{"formula": "Dy2O3", "sg": "Ia-3", "case": "N on O's site", "xc": "hybrid DFT (HSE06)", "N–O nearest-neighbour bond length for charge +3 [Å]": 1.26, "distance of the N atom from the lattice site, charge +3 [Å]": 1.09, "N–O nearest-neighbour bond length for charge +2 [Å]": 1.37, "distance of the N atom from the lattice site, charge +2 [Å]": 0.96, "N–Dy nearest-neighbour bond length for charge 0 [Å]": 2.29, "distance of the N atom from the lattice site, charge 0 [Å]": 0.08}
{"formula": "wurtzite BeO", "sg": "P6₃mc, hexagonal", "case": "N_O", "xc": "hybrid DFT (HSE06)", "N–O nearest-neighbour bond length for charge +4 [Å]": 1.30, "distance of the N atom from the lattice site, charge +4 [Å]": 1.61, "N–O nearest-neighbour bond length for charge +3 [Å]": 1.26, "distance of the N atom from the lattice site, charge +3 [Å]": 1.27, "N–O nearest-neighbour bond length for charge +2 [Å]": 1.43, "distance of the N atom from the lattice site, charge +2 [Å]": 0.72}